Computed values

Crystal & Case & Functional & Remark & Product-state length of the newly formed Mo–N bond [Å] & Product-state length of the newly formed Cl–Si bond [Å] \\
\hline
amorphous Si$_3$N$_4$ with F and NH surface densities of 4.3 and 4.3 nm⁻², respectively & reaction MoCl5 → MoCl4* + Cl* (opening one of the surface's Si-N bonds), slab cell with a surface area of 1.16 nm² & r2SCAN+rVV10 & its edge-sharing tetrahedra may be unusually reactive; one patch of a glass that a learned potential made; the slab has a lower form & 1.91 & 2.05 \\